{"compound": "adsorbate-free Co(0001)", "system": "surface Co atom (bonded to 9 Co, and to Si of the adsorbate; level with the adsorbate-free surface's top heavy atom; one of 3 alike) beside reacted SiH2I2 (split into SiH (on Co), H (on Co) and 2 × I (on Co)), coverage 1.19 per nm²", "method": "r2SCAN ΔSCF on r2SCAN+rVV10 geometries", "remark": "its lab check passed, but had no case like this; other products may be lower; about the mean of a spin-split line", "core-level Co 2p3/2 binding-energy shift (relative to the substrate's own line) [eV]": -0.09, "initial-state part of the Co 2p3/2 shift (relative to the substrate's own line) [eV]": -0.09, "final-state (screening) part of the Co 2p3/2 shift (relative to the substrate's own line) [eV]": 0.00}
{"compound": "bare CoSi2(111), ending in a Si-Co-Si trilayer", "system": "surface Co atom (bonded to 7 Si, and to Cl of the adsorbate; 0.5 Å below the adsorbate-free surface's top heavy atom; one of 2 alike) beside reacted Cl2 (split into 2 × Cl (on Co and Si)), coverage 0.91 per nm²", "method": "r2SCAN ΔSCF on r2SCAN+rVV10 geometries", "remark": "its lab check passed, but had no case like this; other products may be lower", "core-level Co 2p3/2 binding-energy shift (relative to the substrate's own line) [eV]": -0.31, "initial-state part of the Co 2p3/2 shift (relative to the substrate's own line) [eV]": -0.12, "final-state (screening) part of the Co 2p3/2 shift (relative to the substrate's own line) [eV]": -0.19}